DFT results

1. La2 O7 Zr2 (Fd-3m), substitutional tin on the zirconium site, substituted fraction x = 1/8: hybrid DFT (HSE06) theoretical largest spacing between adjacent energy levels near the Fermi level 5.717 eV, theoretical HOMO-LUMO energy gap ΔEHL 5.717 eV